1. tetragonal magnesium zinc telluride MgZnTe2 (space group I-42d), vanadium incorporated on the Mg sublattice: HSE06 transition level above valence band (+1/0) 0.79 eV, transition level below conduction band (+1/0) 2.00 eV, transition level above valence band (0/-1) 2.60 eV, transition level below conduction band (0/-1) 0.19 eV
2. strontium vanadate fluorapatite (Sr5V3O12F), (0001) facet, outermost layer a half layer of Sr, subsurface 3 O, from the bulk band edges: HSE06 electron affinity 1.22 eV
3. tetragonal V-Cr-Ga compound V3Cr2Ga (space group P4/mmm), (001) facet, outermost layer V, subsurface Cr: r2SCAN work function 3.58 eV
4. monoclinic Sc6GeS5 (space group C2/m), (010) facet, outermost layer Sc2S2, subsurface Sc2GeS: r2SCAN work function 2.89 eV
5. orthorhombic Mg5Se4S (space group Immm), Se-on-S antisite, at the chemical potential limit most favorable to the defect: r2SCAN with HSE06 band edges formation energy with Fermi level in mid gap -0.06 eV
6. beta-ruthenium tetraphosphide (space group P-1), Ge incorporated on the P sublattice, 2i site at (0.21, 0.7, 0.88), under the growth conditions most favorable for the defect: r2SCAN with HSE06 band edges formation energy with Fermi level at valence band top (charge 0) 1.67 eV, formation energy with Fermi level at valence band top (charge -1) 1.85 eV
7. monoclinic Ge4SiS6 (space group Cc), (100) facet, outermost layer S, subsurface Ge and, on the other side, outermost layer GeS, subsurface S: r2SCAN+rVV10 mean surface energy 0.15 J/m², mean tensile surface stress averaged over directions 0.1 N/m
8. rhombohedral zinc platinum fluoride ZnPtF6 (space group R-3), vacant Zn site: r2SCAN with HSE06 band edges (remark: further charges may be stable) zero phonon line (electron capture at charge -1) 2.04 eV, relaxation energy (electron capture at charge -1) 0.82 eV, mean phonon energy (electron capture at charge -1) 65 meV, lower bound on the Huang Rhys factor (electron capture at charge -1) 12.7, classical barrier to nonradiative capture (electron capture at charge -1) 0.46 eV, emission peak if radiative (electron capture at charge -1) 1.23 eV
9. triclinic hafnium zirconium oxide Hf3ZrO8 (space group P-1), interstitial H: DD-RSH-CAM transition level above valence band (+1/-1) 4.71 eV, transition level below conduction band (+1/-1) 1.86 eV
10. C14 HfFe2, (10-10) facet, outermost layer Hf2Fe, subsurface 2 Fe: r2SCAN surface energy 2.52 J/m2
11. orthorhombic cadmium beryllium selenide CdBeSe2 (space group Pna21), vacant Se site, 4a site (0.11, 0.15, 0.6), most favorable growth conditions for the defect: r2SCAN with HSE06 band edges formation energy with Fermi level at valence band top (charge +2) -0.73 eV, formation energy with Fermi level at valence band top (charge +1) 0.73 eV, formation energy with Fermi level at valence band top (charge 0) 1.63 eV, formation energy with Fermi level at valence band top (charge -1) 4.56 eV, formation energy with Fermi level at valence band top (charge -2) 7.43 eV
12. orthorhombic terbium nickel silicide Tb3NiSi2 (space group Pnma), (101) facet, outermost layer Tb, subsurface Tb and TbSi: r2SCAN surface energy 1.07 J/m2
13. bixbyite yttrium oxide, diffusion of interstitial S, charge state +2: RPA+ on r2SCAN's orbitals (remark: this method missed its lab check) migration barrier (in all three dimensions) 1.28 eV
14. wurtzite aluminum nitride, diffusion of interstitial Cl, charge state +1: HSE06 migration barrier (in all three dimensions) 1.54 eV
15. orthorhombic Mg2SnGeN4 (space group Pmn21), (110) facet, outermost layer SnN, subsurface Mg: r2SCAN filled surface states above valence top 0.51 eV, empty surface states below conduction bottom 0.41 eV, tensile surface stress averaged over directions -0.2 N/m
16. Na2Se3 (space group Pnma), O on Se's site, site 4c at 0.25 0.25 0.84: r2SCAN with HSE06 band edges (remark: further charges may be stable) transition level above valence band (+1/0) 0.26 eV, transition level below conduction band (+1/0) 1.14 eV